Computed values

γ-InSe (R3m), interstitial H / r²SCAN+rVV10 with HSE06 band edges (remark: a lower state may be missing) / most positive stable charge: 1 e / lowest stable charge state: -1 e
elemental silicon, Zn–F defect pair (Zn_Si–F_i), charge -1, C1 symmetry, local vibrational mode: the only one, mainly a stretch of Si-F / HSE06 at r²SCAN's lattice / vibrational wavenumber in the harmonic approximation using a cell with 64 sites and a single k point: 793 cm⁻¹
clean α-Al2O3(0001) surface, surface Al atom (bonded to 3 O, and to N of the adsorbate; 0.3 Å above the adsorbate-free surface's top heavy atom; one of 3 alike) beside intact adsorbed W(NtBu)2(NMe2)2, areal coverage of 0.73 per square nanometer / r²SCAN on r²SCAN+rVV10 geometries / ground-state partial charge on Al from Bader analysis: 2.46 e / final-state partial charge on Al from Bader analysis, including the charge of the core hole: 2.92 e / max–min spread in initial-state Al 2p3/2 chemical shifts among like atoms: 0.49 eV
Mo(110) slab with a p(2×1) array of O adatoms in threefold-coordinated hollows (½ monolayer), B atom (in BH2; bonded to 2 H, and to O of the surface) of reacted B2H6 (split into B2H5 (on Mo and O) and H (on Mo)), areal coverage of 0.89 per square nanometer / r²SCAN ΔSCF on r²SCAN+rVV10 geometries (remark: its lab check passed, but had no case like this; other products may be lower) / B 1s XPS peak position on a Fermi-referenced binding-energy scale calibrated with one measured line: 189.80 eV
an isolated pair of neutral P and S atoms, lowest electronic state found, head-on collision, by centre-of-mass energy / scalar-relativistic CCSD(T) (remark: not checked against measurements) / turning-point distance for a collision energy of 1 eV: 1.499 Å / turning-point distance for a collision energy of 3 eV: 1.450 Å / turning-point distance for a collision energy of 10 eV: 1.337 Å / turning-point distance for a collision energy of 30 eV: 1.166 Å / turning-point distance for a collision energy of 100 eV: 0.902 Å / turning-point distance for a collision energy of 300 eV: 0.638 Å
(22-45) twinning boundary in the WC-type phase of MoP / r2SCAN / shortest molybdenum-molybdenum distance: 2.82 Å / min. Mo-P interatomic distance, d_min: 2.33 Å / shortest phosphorus-phosphorus distance: 2.42 Å
decomposition of adsorbed Ta(CH3O)3(NH) to adsorbed Ta(CH3O)3N and adsorbed H on the nitrogen-terminated (10-11) face of ε-TaN / rev-vdW-DF2 / N-H separation at the saddle point for the dissociating bond: 1.45 Å / abs(ν_imag) at the TS, rigid slab: 1376 cm⁻¹ / net adsorbate charge at the transition state from Bader analysis: -0.88 e / ZPE correction to the forward barrier: -0.16 eV
polar orthorhombic Hf0.5Zr0.5O2 (space group 29) with a cation-site Ti fraction of 6.25%, on a (001) polar-phase template at -2% epitaxial strain, in its own energetically favored orientation, one Hf15Zr15Ti2O64 quasirandom configuration / r²SCAN+rVV10 (remark: not checked against measurements) / shortest pseudocubic lattice parameter: 4.918 Å / intermediate pseudocubic lattice parameter: 5.138 Å / longest edge of the pseudocubic cell: 5.259 Å
reaction cod* → cyclo[CH2CH2CHCHCH2CHCHCH]* + H* on Rh(211), cod: 1,5-cyclooctadiene / optB88-vdW//rev-vdW-DF2 (remark: the same calculation in rev-vdW-DF2 missed its lab check) / Ea from the adsorbed reactant: 0.43 eV / apparent activation barrier, referenced to the gas-phase reactant: -2.26 eV
reaction Ru(cymene)(chd)* → Ru(cyclo[C(CH(CH3)2)CHCHC(CH2)CHCH])(chd)* + H* on Ru(0001) precovered with 5.0 H per nm², 1.59 nm² cell, chd: 1,3-cyclohexadiene, cymene: p-cymene / optB88-vdW//rev-vdW-DF2 (remark: the same calculation in rev-vdW-DF2 missed its lab check on clean surfaces' barriers; the search may have missed a lower arrangement of the layer) / Ea from the adsorbed reactant: 0.42 eV / coverage-induced shift of the transition-state energy from its clean-surface value, both relative to the gas phase: 0.09 eV
AlN(0001) with 0.75 ML NH2 and 0.25 ML NH3 on the surface Al atoms, after the reaction N-H* + MoCl5 → N-MoCl4* + HCl, reaction MoCl4* + H2 → MoHCl3* + HCl, 10 Pa gas pressure, 1.00 nm² cell / transition-state theory on rev-vdW-DF2//r²SCAN+rVV10 (remark: not checked against measurements; the polar slab has an unscreened field; the precursor's own reaction is doubtful) / Arrhenius activation energy of the surface reaction starting from the adsorbed state at 250 °C: 1.27 eV / common logarithm of the forward reaction rate coefficient (per second, from the adsorbed state) at 250 °C: -2.0 / log10 kr (reverse reaction, kr in s⁻¹) at 250 °C: 6.4 / Arrhenius desorption energy E_des of the gaseous product, T = 250 °C: 0.37 eV / common logarithm of k_des in s⁻¹ for the volatile product at 250 °C: 11.6 / log10 of the reactive uptake coefficient at 250 °C: -14.9
the reaction MoNCl* → MoN* + Cl* on Mo/N-terminated β-Mo2N(001) / harmonic transition-state theory on rev-vdW-DF2 (remark: this method missed its lab check on barriers; the saddle has no imaginary mode on a rigid slab) / base-10 logarithm of the forward reaction rate constant in s⁻¹ at 200 °C: 5.1 / base-10 logarithm of the forward reaction rate constant in s⁻¹ at 300 °C: 6.5 / base-10 logarithm of the forward reaction rate constant in s⁻¹ at 400 °C: 7.4 / log10 kb (s⁻¹ per site, unit coverages) at 300 °C: 11.6
diamond (100) surface, initially bare with (2×1) symmetric dimers, with 23.7 × 10¹⁴ H atoms/cm² adsorbed, simulation cell with a 1.01 nm² cross-section parallel to the surface / HSE06//r²SCAN+rVV10 (remark: a rebuilt layer, which a real surface needn't reach; r2SCAN+rVV10 missed its lab check on level shifts; r2SCAN+rVV10's magnetism here may be an artefact) / valence band edge of the slab, referenced to the vacuum level: -4.66 eV / conduction band minimum of the slab relative to vacuum: -0.59 eV
Si(001)-(2×1):Cl with a single P atom directly beneath the reaction site, reaction SiH4(g) + Cl* → H* + SiH3Cl(g) (exchange with a surface group; the two bonds swap partners) at a surface Si atom, cell cross-section 2.36 nm² parallel to the surface / HSE06-D3(BJ)//r²SCAN+rVV10 (remark: not checked against measurements; its electronic state is in doubt) / activation energy with respect to the adsorbed reactant: 1.56 eV / apparent barrier referenced to separated reactants: 1.39 eV / Eb,rev referenced to the adsorbed products: 1.25 eV
clean platinum (111) surface, inhibitor layer of trimethoxy(propyl)silane (bound by Si(nPr)(OMe)3 → SiC6H15O3* + ½ H2), 1.67 nm² slab cell, inhibitor loading 0.6 molecules/nm² / r²SCAN+rVV10 / surface work function: 4.55 eV
Th at the coincidence interface of Ir(111) with TiN(001), one solute atom per 1.02 nm², matched at 16:11 surface cells, rotated by 4.3°, TiN strained by 3.6% and 0.3% / r2SCAN (remark: this method missed its lab check; an idealized interface, with no sites tried inside the TiN) / Rice-Wang change in work of separation per solute atom, solute on the TiN fracture surface (negative if embrittling): 3.03 eV / change in Griffith work of interfacial separation due to the solute, per unit area, solute on the TiN free surface after cleavage: 0.47 J/m²
α-quartz silicon dioxide (P3_221, #154), Hf–H defect pair (Hf_Si–H_i), charge +1, atom: O with 1 H at 1.00 Å, 1 Si at 1.71 Å and 1 Hf at 2.09 Å, 1.0 Å from the defect / HSE06 ΔSCF on r²SCAN geometries (remark: such values missed their lab check) / O 1s core-level shift (CLS) referenced to the ideal bulk crystal: 3.14 eV
barium-doped Hf0.5Zr0.5O2 in the polar Pca2_1 phase, Ba on 3.12% of cation sites with compensating V_O on 1.56% of O sites, (001) film, +1% biaxial strain, Zr16Hf15BaO63 SQS cell, single domain, axis 1 = long axis, axis 3 ∥ P (fluorite reference) / LDA (remark: not checked against measurements) / piezoelectric strain coefficient d33,f of a clamped thin film, normal to the film plane: -5.43 pm/V
a-Ga-Zn-O (cation ratio Ga:Zn = 2:1), O atom (bonded to 2 Ga and 1 Zn; 3.34 Å from the defect) at an O vacancy (charge 0; the missing O was bonded to 2 Ga and 1 Zn; nearest metals Ga at 1.5 Å, Ga at 1.7 Å, Zn at 2.2 Å, Ga at 3.2 Å and Ga at 3.3 Å) / LAK on r²SCAN geometries (remark: such values missed their lab check; a learned potential made the glass; the sign means little, as η is near 1) / C_Q(¹⁷O): -3.31 MHz
hydrogenated amorphous silicon nitride (SiN:H) with 20% H (modelled as Si44N62H26), one He atom, at one cell's lowest site, centred 2.11 Å from the nearest atom of the undisturbed glass, closest contact He to H 2.13 Å / r²SCAN+rVV10 (remark: not checked against measurements; the glass is a bond-switching model) / binding energy of the dissolved species in the host (free gas as zero, negative if bound): 0.05 eV / ZPE correction to the solution energy: 0.03 eV
amorphous InGaZnO4 with 6.9 OH per nm², surface In atom (bonded to 4 O, and to Cl of the adsorbate; 1.3 Å below the adsorbate-free surface's top heavy atom) beside intact adsorbed TiCl4, coverage 0.86 per nm² / HSE06 ΔSCF on r²SCAN+rVV10 geometries (remark: its lab check passed, but had no case like this; one small patch, and a learned potential made the glass; the surface is metastable, as it has a lower form; its calibration, in a metal, may not carry over; a bond of the surface opens) / In 3d5/2 core-electron binding energy (CEBE) from the adsorbate-free substrate's vacuum level on a scale anchored to one measured line: 449.82 eV
a-HfO2 (6.7 OH/nm²), inhibitor layer of ethanethiol (bound by EtSH + OH* → C2H5S* + H2O), cell footprint 1.19 nm² / HSE06-D3(BJ)//r²SCAN+rVV10 (remark: r2SCAN+rVV10 missed its lab check on layers' densities and losses; one patch of a glass that a learned potential made) / mean reaction energy of the molecules added between 0 and 0.8 per nm²: -0.23 eV / mean reaction energy of the molecules added between 0.8 and 1.7 per nm²: -0.22 eV / mean reaction energy of the molecules added between 1.7 and 2.5 per nm²: -0.25 eV / mean reaction energy of the molecules added between 2.5 and 3.3 per nm²: -0.06 eV / mean reaction energy of the molecules added between 3.3 and 4.2 per nm²: 0.35 eV
aqueous Ga(OH)2(H2O)-AsH2 + H3PO4 reaction (Ga–As cleavage, GaAs cluster model), 1 M etchant, 3 more waters treated explicitly, bond from the metal to the incoming group forms first / ωB97M-V/SMD//B3LYP-D4 (remark: this method missed its lab check; the change with temperature is unreliable; the metal has fewer neighbors than in many solids, so may react far more easily than its film; the metal may hold too few waters; ωB97M-V's barriers on metals are below measured ones) / effective activation Gibbs energy at 80 °C (maximum rise above the lowest preceding minimum, reactants included): 73.5 kJ/mol / log10 k (Eyring, per bond, k in s⁻¹, 80 °C, 1 M etchant): 2.0 / effective activation Gibbs energy at 160 °C (maximum rise above the lowest preceding minimum, reactants included): 74.3 kJ/mol / log10 k (Eyring, per bond, k in s⁻¹, 160 °C, 1 M etchant): 4.0
clean copper (111) surface, trichloro(propyl)silane adsorbed, cell footprint 0.88 nm² / optB88-vdW//r²SCAN+rVV10 (remark: not checked against measurements) / molecular E_ads, negative for exothermic adsorption: -0.75 eV
(0001) surface of β-Si3N4 with NH2 and NH coverages of 6.0 and 6.0 nm⁻², Si atom (in C5H13O2Si; bonded to 2 O and C, and to N of the surface) of the adsorbed product of the step N-H* + Si(nPr)(OMe)3 → N-Si(nPr)(OMe)2* + MeOH, areal coverage of 0.67 per square nanometer / HSE06 ΔSCF on r²SCAN+rVV10 geometries (remark: its lab check passed, but had no case like this; the product may have lower forms) / Si 2p3/2 core-electron binding energy (CEBE) from the adsorbate-free substrate's vacuum level on a scale anchored to one measured line: 105.61 eV / Si 2p3/2 chemical shift referenced to the substrate's own Si 2p3/2 line: 0.93 eV
V_O–2H complex near the interface of a-HfO2 on a-In2O3, 1.0 angstroms inside the HfO2 (amorphous) from interface 1 / r2SCAN (remark: one site in one model; a lower structure may be missing; not checked against measurements) / binding energy of 2 H relative to free atoms (positive = bound), in charge state +2 before and after: 5.46 eV
Pca21-phase Hf0.5Zr0.5O2 doped with 6.25% Al and 6.25% Sc (cation-site basis) and containing 3.12% compensating O vacancies (O-site basis), fully relaxed, one Hf14Zr14Al2Sc2O62 special quasirandom structure (SQS), single-domain, x_1 along the long axis and x_3 along P, with P referenced to fluorite / LDA (remark: not checked against measurements; a more distorted form of the stress-free polar phase is lower) / stiffness matrix element C44: 69 GPa / stiffness matrix element C55: 66 GPa / stiffness matrix element C66: 109 GPa
substitutional B on one Al site 5.3 Å below the Al-terminated Al3Ta(110) surface / RPBE on rescaled rev-vdW-DF2 geometries (remark: the same calculation in rev-vdW-DF2 missed its lab check on pure metals) / energy change on replacing one aluminum atom with boron drawn from gaseous BH3 less 3/2 H2, the removed atom going to solid aluminum: 1.43 eV
polar orthorhombic (Pca21) ZrO2 with La on 6.25% of the cation sites, Ti on 3.12% of the cation sites and compensating vacancies on 1.56% of the O sites, stress-free, one quasi-random Zr29La2TiO63 cell / r²SCAN+rVV10 (remark: not checked against measurements) / ε∞ (mean): 5.06
single Mo atom adsorbed on monolayer 1T-SnS2 / transition-state theory on r²SCAN+rVV10 (remark: this method missed its lab check on barriers; may depend on the cell and k-mesh; assumes that the spin changes freely along the path; functionals disagree on its spin; the prefactor is assumed, and may be tenfold off) / single-path hopping rate in the most favorable direction at 25 °C: 2.7e-21 s⁻¹ / single-path hopping rate in the most favorable direction at 100 °C: 1.7e-14 s⁻¹ / single-path hopping rate in the most favorable direction at 250 °C: 1e-06 s⁻¹ / single-path hopping rate in the most favorable direction at 400 °C: 0.023 s⁻¹
gas-phase reaction SiH2Cl2 → SiHCl2 + H / ωB97M-V//PBE0-D3(BJ) (remark: not checked against measurements) / reaction enthalpy at 298 K: 385.5 kJ/mol
interstitial H in a stack of amorphous HfO2 and amorphous SiO2 between TiN(001) electrodes with 1.7 more O per nm², 10.4 Å from the electrode's outer plane at interface 2 (with the amorphous SiO2) and 0.5 Å from the boundary between the oxides, in the amorphous SiO2, 8.6×10¹³ per cm² / LAK (remark: one site in one model) / electrons donated by the defect to the electrode (Bader): -0.52 / hydrogen Bader charge: -0.74 e